ZrTi3O8 (P2/m), neutral O vacancy (site 2 of 4), 48-atom cell, from the pure elements by optB86b-vdW (remark: doubtful: it includes the strain energy of another functional's geometry) -> formation energy 5.2 eV
Ti3SnS8, sheet by PBE -> work function φ 6.2 eV
Cu₂Al₃(0001) (P3̄m1), 10.0 Å film by PBEsol -> work function φ 4.3 eV
Cu2AlSn (P-6m2), neutral Cu-on-Sn antisite, 32-atom cell by PBE -> density of states within about 0.4 eV of the Fermi energy 0.370 states/eV per atom